Relaxed structures from a DFT study of one HCl molecule in amorphous TiSi2O6

They can include metastable forms, forms that only their symmetry keeps from distorting, and reference structures, such as a clean host or a free molecule. Many lattices were held, and may come from another functional. Learned potentials proposed many of the starting structures, and made any amorphous part.

A cell of the film with one added HCl (1 Cl, 1 H, 72 O, 24 Si and 12 Ti atoms), relaxed in r2SCAN+rVV10:
110
Lattice="11.3747 0.2908 -0.1007 0.285 11.7383 -0.0142 -0.1017 -0.0138 11.7786" pbc="T T T"
O 7.732 3.097 -0.001
O 10.35 3.682 0.053
O 2.321 9.479 0.208
O 11.288 8.679 0.265
Si 0.724 9.793 0.273
O 9.542 1.251 0.633
O 2.56 4.934 0.644
O 4.517 11.105 0.556
Si 9.149 2.835 0.729
O 10.704 6.198 0.724
O 8.675 7.951 0.668
Si 3.847 9.634 0.727
Ti 6.27 11.484 0.858
Si 10.265 7.714 1.032
O 4.338 3.191 1.604
O 6.439 7.461 1.606
O 0.354 10.597 1.618
Si 3.074 4.173 1.959
Ti 10.332 0.461 2.07
O 6.191 1.26 2.078
O 6.923 10.514 2.19
O 8.994 3.183 2.297
O 3.967 9.248 2.268
Ti 7.964 7.331 2.471
Si 5.441 2.609 2.647
O 1.84 3.321 2.567
O 10.018 7.883 2.64
O 11.339 1.746 2.751
O 8.282 5.629 2.882
O 6.505 3.755 3.001
O 3.558 5.277 3.048
O 9.304 11.602 3.154
Si 8.067 4.077 3.271
Si 1.155 2.259 3.563
Ti 7.559 11.706 3.589
Si 4.24 9.785 3.763
O 4.691 11.357 3.876
O 2.234 1.145 4.041
O 4.627 2.217 3.997
O 7.976 8.116 4.191
O 5.401 8.839 4.356
Si 3.756 0.975 4.542
O 2.827 9.698 4.515
O 7.234 1.471 4.647
Ti 10.166 8.088 4.601
O 0.452 8.501 4.557
O 0.506 3.01 4.841
O 8.472 3.745 4.805
Ti 3.538 5.658 4.82
O 7.335 10.536 4.946
Si 6.871 8.992 5.034
O 10.421 6.448 5.249
O 2.643 7.175 5.222
Si 1.895 8.608 5.264
O 2.63 4.302 5.564
O 5.185 5.673 5.561
Si 7.783 2.562 5.705
Si 1.305 3.562 6.138
O 9.661 8.955 6.131
O 3.781 0.94 6.15
O 6.595 3.217 6.58
O 6.735 8.476 6.553
O 8.829 1.847 6.738
Si 10.662 6.007 6.831
O 1.729 9.17 6.771
O 0.403 4.566 7
Ti 5.756 4.761 7.037
O 1.698 2.316 7.081
O 4.258 9.863 7.214
Si 2.805 1.198 7.426
O 9.294 5.572 7.54
O 11.196 7.373 7.565
Si 10.106 8.596 7.663
Si 2.711 9.989 7.751
O 2.342 11.559 7.812
O 4.243 4.233 7.884
Ti 5.699 9.047 7.918
O 6.737 5.694 8.179
Si 8.791 1.561 8.324
O 10.763 9.886 8.364
O 8.841 8.054 8.529
O 3.687 1.734 8.67
O 10.093 0.72 8.808
O 4.769 7.724 8.81
O 7.454 0.742 8.889
Ti 8.293 6.34 8.922
O 6.485 10.285 8.944
Si 4.06 3.241 9.143
O 8.484 2.905 9.191
O 2.611 9.316 9.229
Si 10.428 10.984 9.491
O 5.489 3.151 9.908
Ti 3.519 7.973 10.025
Si 7.422 11.105 10.011
O 2.913 3.836 10.088
Ti 7.042 2.35 10.231
O 8.989 10.668 10.16
O 9.284 5.64 10.304
O 2.593 6.47 10.324
O 7 7.25 10.329
O 0.544 4.83 10.579
O 0.185 10.589 10.734
Si 2.126 5.007 10.848
O 6.594 0.632 11.048
Si 10.493 5.164 11.235
O 6.899 10.081 11.377
O 4.568 8.565 11.53
H 0.562 2.047 11.598
Cl 1.652 1.36 11.679
Ti 6.753 8.218 11.69

A cell of the film with one added HCl (1 Cl, 1 H, 72 O, 24 Si and 12 Ti atoms), relaxed in r2SCAN+rVV10:
110
Lattice="11.3747 0.2908 -0.1007 0.285 11.7383 -0.0142 -0.1017 -0.0138 11.7786" pbc="T T T"
O 7.717 3.12 0.009
O 10.31 3.772 0.135
O 2.309 9.484 0.211
O 11.237 8.787 0.268
Si 0.73 9.861 0.264
O 4.507 11.09 0.527
O 9.544 1.285 0.603
O 2.624 4.987 0.636
Si 9.139 2.864 0.744
O 10.762 6.282 0.73
O 8.67 7.959 0.675
Si 3.841 9.618 0.709
Ti 6.255 11.471 0.848
Si 10.266 7.775 1.04
O 4.333 3.18 1.598
O 6.44 7.451 1.61
O 0.398 10.709 1.591
Si 3.102 4.205 1.952
Ti 10.322 0.523 2.058
O 6.18 1.252 2.08
O 6.857 10.492 2.187
O 8.939 3.136 2.328
O 3.968 9.23 2.25
O 1.842 3.369 2.521
Ti 7.967 7.323 2.47
O 11.328 1.857 2.644
Si 5.43 2.601 2.649
O 10.011 7.928 2.649
O 8.29 5.614 2.863
O 6.473 3.763 3.013
O 9.222 11.622 3.039
O 3.602 5.274 3.066
Si 8.037 4.075 3.281
Si 1.152 2.3 3.507
Ti 7.518 11.714 3.562
Si 4.235 9.761 3.748
O 2.229 1.162 3.928
O 4.664 11.34 3.856
O 4.627 2.197 4.002
O 7.973 8.096 4.192
O 5.401 8.826 4.349
Si 3.718 0.961 4.502
O 2.828 9.648 4.509
Ti 10.167 8.079 4.615
O 0.48 8.419 4.584
O 7.238 1.463 4.662
O 0.523 3.028 4.81
O 8.417 3.768 4.83
Ti 3.572 5.616 4.847
O 7.337 10.53 4.921
Si 6.873 8.989 5.02
O 10.383 6.431 5.257
O 2.68 7.127 5.257
Si 1.923 8.554 5.285
Cl 11.356 11.808 5.375
O 2.671 4.244 5.579
O 5.211 5.644 5.606
Si 7.739 2.572 5.716
H 10.182 0.868 5.895
O 3.693 0.904 6.108
Si 1.312 3.545 6.128
O 9.668 8.956 6.138
O 6.749 8.482 6.544
O 6.559 3.181 6.628
O 8.829 1.87 6.74
Si 10.667 6.001 6.833
O 1.771 9.123 6.789
O 0.425 4.574 6.975
O 1.647 2.287 7.081
Ti 5.742 4.742 7.101
O 4.279 9.878 7.231
Si 2.761 1.168 7.412
O 9.319 5.555 7.574
O 11.206 7.372 7.557
Si 10.12 8.598 7.668
Si 2.73 9.964 7.771
Ti 5.729 9.06 7.912
O 2.338 11.528 7.861
O 4.213 4.265 7.961
O 6.761 5.655 8.215
Si 8.787 1.581 8.34
O 10.784 9.878 8.384
O 8.852 8.055 8.53
O 3.682 1.719 8.622
O 10.099 0.728 8.763
O 4.818 7.709 8.777
O 7.461 0.751 8.893
Ti 8.316 6.341 8.941
O 6.529 10.285 8.943
O 8.483 2.92 9.205
Si 4.031 3.205 9.165
O 2.64 9.265 9.24
Si 10.455 11.009 9.482
O 5.464 3.108 9.924
Ti 3.565 7.913 9.995
Si 7.448 11.109 10.02
O 2.867 3.708 10.152
O 2.667 6.381 10.236
O 9.024 10.698 10.173
Ti 7.039 2.354 10.252
O 9.312 5.694 10.333
O 7.005 7.249 10.338
O 0.556 4.845 10.61
O 0.234 10.671 10.714
Si 2.144 4.971 10.846
O 6.613 0.632 11.057
Si 10.512 5.21 11.276
O 6.913 10.08 11.376
O 4.563 8.542 11.519
Ti 6.753 8.217 11.696

A cell of the film with one added HCl (1 Cl, 1 H, 72 O, 24 Si and 12 Ti atoms), relaxed in r2SCAN+rVV10:
110
Lattice="11.3747 0.2908 -0.1007 0.285 11.7383 -0.0142 -0.1017 -0.0138 11.7786" pbc="T T T"
O 7.655 3.055 0.004
O 10.211 3.738 0.087
Cl 5.618 5.621 0.057
O 11.232 8.755 0.194
O 2.318 9.505 0.249
Si 0.723 9.839 0.259
O 2.376 4.795 0.645
O 8.638 7.871 0.553
O 4.549 11.107 0.565
O 9.456 1.273 0.729
O 10.731 6.246 0.652
Si 3.87 9.632 0.708
Si 9.066 2.858 0.782
Ti 6.293 11.508 0.883
Si 10.236 7.745 0.951
O 4.248 3.122 1.58
O 6.436 7.763 1.65
O 0.341 10.637 1.605
Si 2.982 4.098 1.953
Ti 10.279 0.441 2.119
O 6.174 1.288 2.064
O 4.04 9.219 2.243
O 6.961 10.559 2.22
O 8.887 3.258 2.333
Ti 7.939 7.452 2.457
Si 5.376 2.603 2.631
O 1.797 3.206 2.597
O 9.987 7.967 2.56
O 11.274 1.706 2.84
O 8.127 5.714 2.854
O 6.386 3.795 2.991
O 3.479 5.218 3.019
O 9.3 11.56 3.246
Si 7.936 4.167 3.272
Si 1.132 2.172 3.627
Si 4.31 9.74 3.744
Ti 7.551 11.695 3.663
O 4.732 11.325 3.857
O 4.575 2.187 3.981
O 2.213 1.042 4.069
O 8.037 8.169 4.23
O 5.459 8.815 4.391
Si 3.755 0.916 4.535
O 0.513 8.503 4.507
O 2.898 9.642 4.489
Ti 10.214 8.117 4.557
O 7.211 1.508 4.657
O 8.327 3.852 4.819
Ti 3.529 5.601 4.797
O 0.527 2.932 4.919
O 7.323 10.549 5.036
Si 6.909 8.985 5.115
O 10.493 6.478 5.218
O 2.636 7.112 5.208
Si 1.948 8.579 5.245
O 5.177 5.646 5.544
O 2.679 4.223 5.572
Si 7.719 2.619 5.712
O 3.82 0.88 6.142
O 9.798 9.008 6.096
Si 1.358 3.505 6.185
O 6.517 3.213 6.621
O 6.784 8.427 6.626
O 8.806 1.94 6.734
O 1.823 9.162 6.746
Si 10.77 6.042 6.795
O 0.474 4.565 6.999
O 1.762 2.264 7.137
Ti 5.727 4.79 7.059
Si 2.886 1.138 7.446
O 4.384 9.685 7.376
O 9.399 5.627 7.523
O 11.345 7.408 7.5
Si 10.274 8.649 7.619
Si 2.816 9.892 7.795
O 2.491 11.481 7.872
O 4.218 4.303 7.958
O 6.797 5.712 8.139
Ti 5.83 8.842 8.12
Si 8.794 1.604 8.311
O 10.887 9.944 8.354
O 9.023 8.097 8.479
O 3.796 1.726 8.651
O 10.105 0.763 8.765
Ti 8.361 6.42 8.835
O 4.65 7.525 8.819
O 7.468 0.763 8.875
O 6.519 10.295 8.938
O 8.47 2.925 9.214
Si 4.034 3.246 9.16
O 2.569 9.205 9.251
Si 10.483 11.036 9.469
O 6.985 7.707 9.932
O 5.465 3.228 9.964
Ti 3.458 7.843 10.043
Si 7.459 11.109 9.988
O 2.831 3.722 10.111
O 9.037 10.697 10.127
Ti 7.026 2.334 10.219
O 9.181 5.698 10.306
O 2.472 6.373 10.361
O 0.428 4.741 10.502
O 0.23 10.697 10.736
Si 2.002 4.904 10.839
H 5.579 4.669 10.916
O 6.599 0.616 11.028
Si 10.409 5.169 11.208
O 6.951 10.08 11.4
O 4.566 8.592 11.465
Ti 6.743 8.257 11.562

A cell of the film with one added HCl (1 Cl, 1 H, 72 O, 24 Si and 12 Ti atoms), relaxed in r2SCAN+rVV10:
110
Lattice="11.3747 0.2908 -0.1007 0.285 11.7383 -0.0142 -0.1017 -0.0138 11.7786" pbc="T T T"
O 10.38 3.631 0.048
O 2.437 9.397 0.115
O 11.368 8.664 0.212
Si 0.842 9.753 0.193
O 4.622 11.051 0.477
O 2.417 5.076 0.61
O 10.779 6.163 0.623
O 8.758 7.903 0.599
O 9.56 1.143 0.686
Si 9.209 2.744 0.702
Si 3.96 9.587 0.665
Ti 6.332 11.589 0.803
Si 10.35 7.673 0.957
O 0.548 10.582 1.541
O 5.928 1.485 1.601
O 4.267 3.49 1.567
O 6.523 7.502 1.567
Si 2.962 4.37 1.942
Ti 10.486 0.379 2.058
O 4.081 9.234 2.213
O 7.13 10.811 2.248
O 9.005 3.112 2.263
Ti 8.053 7.298 2.405
Si 5.372 2.73 2.463
O 1.81 3.41 2.55
O 10.106 7.839 2.573
O 0.067 1.449 2.749
O 8.345 5.59 2.796
O 6.52 3.77 2.886
O 3.388 5.492 3.037
Si 8.078 4.046 3.192
O 9.675 11.413 3.317
Si 1.191 2.29 3.522
Si 4.32 9.767 3.718
Ti 7.922 11.524 3.746
O 4.686 2.217 3.844
O 4.703 11.347 3.842
O 2.294 1.202 4.002
O 8.057 8.071 4.136
O 5.51 8.853 4.307
Si 3.828 1.004 4.462
O 7.333 1.415 4.496
Ti 10.255 8.029 4.546
O 0.549 8.417 4.527
O 2.909 9.596 4.452
O 8.447 3.733 4.743
O 0.499 2.98 4.814
Ti 3.548 5.656 4.834
Si 6.956 8.892 5.041
O 7.488 10.422 5.093
O 10.497 6.391 5.2
Si 1.967 8.576 5.271
O 2.707 7.144 5.401
O 2.673 4.228 5.482
O 5.24 5.598 5.478
Si 7.804 2.507 5.614
O 3.889 1.017 6.082
Si 1.343 3.521 6.088
O 9.743 8.893 6.076
O 6.586 3.107 6.487
O 6.764 8.299 6.525
O 8.854 1.775 6.635
O 1.777 9.251 6.725
Si 10.741 5.973 6.789
O 1.741 2.277 7.026
O 0.488 4.54 6.973
Ti 5.809 4.694 6.959
O 4.359 9.797 7.169
Si 2.908 1.225 7.365
O 9.377 5.538 7.499
O 11.29 7.341 7.505
Si 10.188 8.55 7.613
Si 2.818 9.991 7.704
O 4.278 4.253 7.84
O 2.506 11.569 7.783
Ti 5.766 8.932 7.902
O 6.813 5.619 8.084
Si 8.844 1.49 8.227
O 10.837 9.843 8.309
O 8.933 8.003 8.484
O 10.16 0.67 8.714
O 3.711 1.783 8.661
O 7.522 0.66 8.803
O 4.775 7.652 8.779
Ti 8.349 6.292 8.87
O 6.578 10.171 8.915
O 8.534 2.843 9.077
Si 4.123 3.292 9.127
O 2.691 9.329 9.181
Si 10.511 10.948 9.43
O 5.573 3.16 9.838
Ti 3.534 7.956 9.997
Si 7.502 11.03 9.964
Ti 7.108 2.3 10.137
O 3.016 3.887 10.123
O 9.082 10.637 10.12
O 2.537 6.49 10.232
O 7.063 7.253 10.224
O 9.283 5.548 10.261
O 0.542 4.758 10.456
H 2.325 1.089 10.591
O 0.29 10.559 10.66
Si 2.097 5.029 10.79
O 6.633 0.578 10.933
Si 10.518 5.081 11.173
O 7.007 10.049 11.378
O 4.665 8.503 11.472
Ti 6.832 8.202 11.615
Cl 1.719 1.397 11.682
O 7.72 2.978 11.687

A cell of the film with one added HCl (1 Cl, 1 H, 72 O, 24 Si and 12 Ti atoms), relaxed in r2SCAN+rVV10:
110
Lattice="11.3747 0.2908 -0.1007 0.285 11.7383 -0.0142 -0.1017 -0.0138 11.7786" pbc="T T T"
O 7.722 3.137 -0.055
Ti 6.856 8.226 -0.058
O 2.387 9.345 0.164
O 10.277 3.844 0.256
Si 0.852 9.878 0.262
O 9.566 1.291 0.534
O 11.221 8.935 0.453
O 4.511 11.058 0.534
Si 9.107 2.854 0.732
O 2.519 5.201 0.688
O 10.846 6.37 0.678
O 8.684 7.929 0.698
Si 3.904 9.568 0.709
Ti 6.202 11.652 0.891
Si 10.275 7.811 1.08
O 0.749 10.905 1.497
O 5.778 1.543 1.703
O 6.45 7.486 1.652
Ti 10.504 0.563 1.923
O 4.088 3.486 1.851
Si 2.868 4.514 2.096
O 4.032 9.18 2.248
O 8.782 2.978 2.313
O 7.01 10.893 2.321
Ti 7.983 7.228 2.477
O 11.254 1.997 2.611
O 1.571 3.697 2.618
Si 5.244 2.722 2.672
O 8.301 5.498 2.744
O 9.975 7.865 2.692
O 6.388 3.773 3.094
O 9.707 11.471 3.098
O 3.295 5.596 3.23
Si 7.978 4.002 3.265
Si 1.018 2.488 3.521
Ti 8.007 11.58 3.682
O 2.149 1.372 3.817
Si 4.222 9.719 3.756
O 4.39 11.327 3.844
O 4.636 2.123 4.058
O 7.944 7.857 4.264
O 5.528 8.978 4.331
Si 3.566 0.988 4.476
O 2.879 9.341 4.522
O 7.423 1.415 4.564
Ti 10.157 7.986 4.649
O 0.463 8.327 4.566
O 8.439 3.757 4.805
O 0.35 3.034 4.891
O 7.768 10.318 4.914
Ti 3.407 5.608 5.047
Si 6.967 8.91 5.054
O 10.409 6.363 5.315
Si 1.842 8.47 5.381
O 2.578 4.104 5.62
Si 7.795 2.54 5.691
O 5.103 5.629 5.664
O 2.492 7.018 5.689
O 3.366 0.898 6.076
Si 1.181 3.502 6.203
O 9.68 8.883 6.166
O 6.56 3.16 6.528
O 6.712 8.525 6.594
Cl 6.109 11.802 6.708
O 8.808 1.801 6.754
O 1.569 9.276 6.751
H 7.367 11.572 6.79
Si 10.639 5.986 6.914
O 0.401 4.573 7.094
Ti 5.726 4.688 7.105
O 1.404 2.235 7.171
O 4.1 9.868 7.273
Si 2.56 1.16 7.464
O 9.263 5.56 7.601
O 11.186 7.351 7.64
Si 10.093 8.568 7.717
Si 2.565 9.963 7.811
Ti 5.66 9.197 7.908
O 4.183 4.239 7.975
O 2.189 11.524 7.985
O 6.727 5.596 8.237
Si 8.837 1.551 8.356
O 10.734 9.878 8.391
O 3.533 1.74 8.617
O 8.819 8.045 8.574
O 10.151 0.719 8.813
O 4.825 7.809 8.787
O 7.554 0.685 8.974
Ti 8.261 6.335 8.992
O 6.556 10.195 9.108
O 8.492 2.906 9.175
Si 3.991 3.189 9.186
O 2.503 9.175 9.23
Si 10.483 10.993 9.521
O 5.457 2.996 9.855
Ti 3.546 7.92 9.997
Ti 7.054 2.316 10.22
O 2.671 6.369 10.184
Si 7.498 11.039 10.153
O 2.936 3.733 10.279
O 9.32 5.682 10.34
O 9.087 10.668 10.282
O 7.005 7.195 10.385
O 0.559 4.787 10.62
O 0.319 10.618 10.686
Si 2.138 5.003 10.882
O 6.622 0.613 11.081
Si 10.52 5.229 11.296
O 4.626 8.513 11.505
O 6.973 10.078 11.535

A cell of the film (72 O, 24 Si and 12 Ti atoms), relaxed in r2SCAN+rVV10:
108
Lattice="11.3747 0.2908 -0.1007 0.285 11.7383 -0.0142 -0.1017 -0.0138 11.7786" pbc="T T T"
O 7.718 3.101 0.022
O 10.317 3.732 0.092
O 11.26 8.741 0.249
O 2.321 9.481 0.198
Si 0.733 9.83 0.258
O 4.522 11.091 0.546
O 2.552 4.927 0.647
O 9.527 1.27 0.654
O 10.73 6.243 0.706
O 8.673 7.957 0.66
Si 3.851 9.62 0.708
Si 9.143 2.858 0.75
Ti 6.273 11.476 0.859
Si 10.267 7.746 1.021
O 4.338 3.176 1.586
O 6.442 7.473 1.603
O 0.393 10.655 1.598
Si 3.074 4.155 1.952
Ti 10.321 0.469 2.074
O 6.195 1.255 2.078
O 3.977 9.229 2.25
O 6.927 10.51 2.192
O 8.976 3.189 2.325
O 1.849 3.264 2.525
Ti 7.968 7.346 2.466
Si 5.438 2.602 2.639
O 10.02 7.905 2.631
O 11.324 1.746 2.769
O 8.266 5.642 2.885
O 6.483 3.764 2.998
O 3.547 5.243 3.057
O 9.305 11.581 3.161
Si 8.043 4.093 3.281
Si 1.155 2.248 3.563
Ti 7.56 11.71 3.589
Si 4.251 9.77 3.744
O 4.688 11.346 3.853
O 2.222 1.125 4.047
O 4.613 2.205 3.982
O 7.994 8.136 4.188
O 5.414 8.832 4.344
Si 3.751 0.957 4.531
O 0.45 8.53 4.536
O 2.842 9.678 4.501
O 7.233 1.482 4.64
Ti 10.171 8.105 4.601
O 0.527 3.029 4.833
O 8.425 3.777 4.825
Ti 3.533 5.648 4.826
Si 6.879 9 5.031
O 7.323 10.549 4.953
O 2.612 7.156 5.205
Si 1.893 8.604 5.248
O 10.45 6.469 5.25
O 2.658 4.282 5.588
O 5.167 5.684 5.591
Si 7.746 2.577 5.711
O 3.783 0.914 6.139
Si 1.32 3.555 6.145
O 9.687 8.966 6.14
O 6.749 8.476 6.548
O 6.537 3.208 6.579
O 8.798 1.875 6.744
Si 10.685 6.018 6.831
O 1.737 9.166 6.755
O 0.423 4.57 6.999
O 1.699 2.293 7.074
Ti 5.724 4.759 7.068
O 4.271 9.849 7.217
Si 2.812 1.176 7.418
O 9.314 5.584 7.534
O 11.218 7.38 7.574
Si 10.128 8.604 7.673
Si 2.721 9.966 7.749
O 2.356 11.538 7.824
Ti 5.72 9.045 7.917
O 4.216 4.258 7.954
O 6.753 5.672 8.176
Si 8.778 1.577 8.328
O 10.785 9.89 8.386
O 8.857 8.062 8.53
O 3.702 1.716 8.653
O 10.088 0.733 8.782
O 4.793 7.704 8.788
O 7.451 0.747 8.897
Ti 8.307 6.344 8.914
O 6.508 10.28 8.945
O 8.472 2.914 9.205
Si 4.043 3.215 9.173
O 2.616 9.264 9.215
Si 10.444 11.012 9.49
O 5.471 3.133 9.941
Ti 3.539 7.924 10.001
Si 7.437 11.109 10.015
O 2.867 3.722 10.144
O 9.011 10.69 10.172
Ti 7.039 2.353 10.254
O 9.289 5.66 10.3
O 2.655 6.39 10.285
O 7.004 7.255 10.315
O 0.538 4.843 10.571
O 0.22 10.66 10.727
Si 2.121 4.963 10.847
O 6.604 0.628 11.06
Si 10.494 5.181 11.24
O 6.91 10.078 11.376
O 4.567 8.549 11.509
Ti 6.756 8.217 11.68

A cell of the film with one added HCl (1 Cl, 1 H, 72 O, 24 Si and 12 Ti atoms), relaxed in r2SCAN+rVV10:
110
Lattice="11.8276 0.0643 -0.23 0.0642 11.7037 0.0183 -0.2289 0.0183 12.0015" pbc="T T T"
Ti 2.093 4.795 0
O 10.557 4.453 0.181
Ti 5.407 7.605 0.227
Si 2.983 9.498 0.22
O 2.65 11.076 0.335
O 7.13 8.262 0.423
O 6.481 0.534 0.512
Ti 5.27 4.29 0.573
O 9.063 0.479 0.949
O 3.974 6.681 1.19
O 2.588 1.801 1.348
O 6.366 5.67 1.293
Si 2.103 0.273 1.574
Cl 10.057 8.82 1.605
O 0.482 0.225 1.721
Si 7.591 0.247 1.677
O 2.741 8.869 1.726
Ti 10.698 1.053 1.831
O 2.103 4.357 1.77
O 4.572 3.434 1.988
Ti 10.298 4.468 1.974
Ti 7.21 8.695 2.125
O 10.76 2.777 2.337
Si 2.994 3.085 2.253
O 5.358 8.422 2.321
O 7.51 10.479 2.326
O 8.561 4.728 2.395
Si 3.806 7.806 2.354
Si 7.276 5.68 2.675
O 7.367 1.298 2.901
O 11.371 5.609 2.928
H 10.377 8.524 2.861
O 2.885 11.427 2.927
O 7.774 7.19 3.015
O 10.131 0.355 3.422
O 2.777 2.766 3.81
O 5.183 0.257 3.937
O 6.375 5.15 3.918
O 3.458 7.409 3.876
Si 6.468 1.2 4.248
Si 3.778 11.345 4.26
O 10.769 8.111 4.414
O 0.623 1.359 4.505
Ti 11.121 6.271 4.577
O 6.094 2.687 4.729
O 3.807 9.834 4.796
Ti 11.194 0.27 4.864
O 0.397 10.338 4.926
Si 2.088 1.867 4.955
O 9.67 5.373 5.12
Si 6.209 4.216 5.226
Si 3.808 8.275 5.218
O 3.024 0.602 5.349
Si 11.243 9.317 5.407
O 7.274 0.529 5.49
O 5.284 7.917 5.789
O 10.07 10.354 5.895
O 4.846 4.514 6.067
O 0.57 6.003 6.079
O 7.462 4.486 6.24
O 1.895 2.754 6.252
O 2.755 7.903 6.384
Si 9.02 4.847 6.516
O 10.8 0.991 6.629
O 6.108 10.209 6.654
O 0.103 8.541 6.912
Si 6.831 11.621 6.923
O 9.811 3.533 7.013
O 7.631 8.015 6.982
Si 6.132 8.641 6.967
Ti 1.291 7.254 7.219
O 5.68 0.874 7.607
Si 4.452 4.508 7.646
O 9.262 6.056 7.591
Ti 9.943 11.335 7.562
Si 2.161 2.818 7.829
O 8.15 11.375 7.824
O 2.869 4.282 7.976
Ti 10.757 2.528 8.186
O 4.743 5.955 8.223
Si 8.331 7.213 8.227
O 3.236 1.704 8.35
O 5.28 3.33 8.408
O 0.729 2.65 8.533
O 5.511 8.371 8.461
O 10.811 10.111 8.546
Si 4.837 1.776 8.641
O 1.26 7.199 9.048
O 10.093 0.951 9.092
O 7.191 6.453 9.089
Si 5.637 6.895 9.148
O 9.033 8.291 9.184
O 10.363 3.505 9.676
Si 10.158 9.285 9.789
O 5.154 1.302 10.157
O 7.761 1.36 10.548
O 11.229 8.309 10.483
Si 0.908 7.666 10.572
O 5.149 6.74 10.666
Ti 9.371 0.62 10.806
O 9.575 10.48 10.757
O 1.85 8.881 11.058
Si 10.973 3.369 11.168
Si 6.305 1.586 11.258
O 0.75 3.536 11.355
O 3.577 4.44 11.504
O 1.115 6.397 11.552
O 10.572 1.835 11.689
O 6.15 3.11 11.801
O 4.291 9.153 11.821

A cell of the film with one added HCl (1 Cl, 1 H, 72 O, 24 Si and 12 Ti atoms), relaxed in r2SCAN+rVV10:
110
Lattice="11.8276 0.0643 -0.23 0.0642 11.7037 0.0183 -0.2289 0.0183 12.0015" pbc="T T T"
Ti 5.12 7.789 -0.065
Ti 2.182 4.862 0.014
O 10.585 4.505 0.22
Si 2.792 9.695 0.168
O 2.492 11.268 0.337
O 6.603 0.193 0.386
O 6.832 8.17 0.39
Ti 5.315 3.997 0.636
O 9.154 0.436 0.929
O 4.023 6.94 1.165
O 6.322 5.348 1.357
O 2.281 1.915 1.509
Si 7.761 11.741 1.609
Si 1.989 0.337 1.676
O 2.566 9.01 1.652
O 2.197 4.517 1.799
O 0.39 0.132 1.88
Ti 10.689 1.117 1.895
O 4.507 3.211 2.034
Ti 10.334 4.521 2.024
Ti 6.931 8.659 2.111
O 7.807 10.243 2.204
Si 2.905 3.157 2.342
Si 3.701 8.057 2.316
O 10.84 2.847 2.373
O 8.601 4.743 2.493
O 5.15 8.844 2.454
Si 7.229 5.58 2.701
O 7.338 1.073 2.781
O 7.579 7.164 2.891
O 2.929 11.488 2.93
O 11.352 5.653 3.014
O 10.063 0.511 3.498
O 3.318 7.534 3.789
O 2.689 2.965 3.916
O 5.228 0.124 4.008
O 6.403 5.121 4.017
Si 6.528 1.078 4.179
Si 3.761 11.375 4.306
O 0.63 1.424 4.547
O 10.726 8.144 4.509
O 6.2 2.599 4.556
Ti 11.052 6.347 4.658
O 0.357 10.419 4.795
Ti 11.187 0.339 4.888
O 3.649 9.889 4.909
Si 2.072 1.97 5.021
Si 6.265 4.059 5.224
Si 3.775 8.296 5.16
O 3.067 0.732 5.333
O 9.599 5.49 5.282
O 7.407 0.508 5.42
Si 11.288 9.388 5.367
O 5.331 7.975 5.527
O 10.144 10.424 5.936
O 4.879 4.216 6.062
O 0.501 6.104 6.17
O 7.496 4.274 6.276
O 1.858 2.788 6.361
O 2.89 7.739 6.384
O 6.321 10.159 6.525
Si 8.999 4.794 6.62
O 10.906 1.024 6.698
Si 6.166 8.595 6.763
O 0.305 8.727 6.842
Si 6.96 11.598 6.85
O 7.576 7.826 6.945
O 9.924 3.545 7.06
Ti 1.336 7.342 7.223
O 5.727 0.8 7.482
Ti 10.056 11.361 7.615
Si 4.587 4.364 7.653
O 9.068 5.903 7.821
O 8.248 11.434 7.811
Si 2.236 2.817 7.916
O 5.044 5.835 8.024
O 3.014 4.247 8.072
O 5.362 8.384 8.188
O 3.312 1.669 8.342
Ti 10.863 2.549 8.251
Si 8.256 7.208 8.303
H 3.909 9.475 8.438
Cl 2.947 10.343 8.398
O 5.395 3.207 8.472
Si 4.919 1.644 8.595
O 10.92 10.108 8.585
O 0.834 2.667 8.682
Si 5.523 6.978 9.013
O 1.275 7.252 9.051
O 9.042 8.381 9.053
O 10.226 0.953 9.152
O 7.088 6.754 9.337
O 10.422 3.517 9.732
Si 10.187 9.269 9.772
O 5.261 1.05 10.064
O 4.667 6.981 10.359
O 7.862 1.252 10.515
O 11.144 8.174 10.466
Si 0.884 7.704 10.562
Ti 9.489 0.598 10.844
O 9.641 10.454 10.769
O 1.642 9.048 11.045
Si 6.379 1.327 11.197
Si 11.022 3.412 11.232
O 0.799 3.624 11.422
O 3.684 4.464 11.575
O 1.257 6.486 11.559
O 4.108 9.412 11.74
O 10.645 1.874 11.759
O 6.149 2.796 11.833
